Simulation summary

CdZnSe2 (space group #156)
functional: vdW-DF-cx
G_VRH: 17.58 GPa
E_Hill: 47.78 GPa
elastic tensor component C11: 78.64 GPa
elastic tensor component C12: 45.23 GPa
elastic tensor component C13: 40.91 GPa

Sr2AlBiO6 (space group #123)
functional: MACE-MPA-0 (machine-learned potential)
lowest zone-center optical phonon frequency (negative if imaginary): -78.60 cm^-1

Ge9SnSi2 (space group #8), +4.5% uniaxial strain along [010]
functional: PET-OMat-S (machine-learned potential)
average volume per atom: 24.8 Å3/atom

Ca3Co2Si4O14 (space group Cm)
functional: r2SCAN
magnetization M: 0.00 μB per atom

Mn3Al (space group #225)
functional: LDA
remark: not the ground state
magnetization M: 0.01 μB per atom

molybdenum monoarsenide (MoAs) (space group #109)
functional: PBEsol
elastic tensor component C13: 151.2 GPa
elastic tensor component C33: 260.7 GPa
elastic tensor component C44: 82.51 GPa

Ga2NP (space group P-6m2)
functional: PBE+D3(BJ)
E_form: 0.44 eV/atom

HfSiC2 (space group R3m), at 3 GPa
functional: HSE06@PBE
calculated smallest valence-to-conduction band gap at the same k-point: 2.107 eV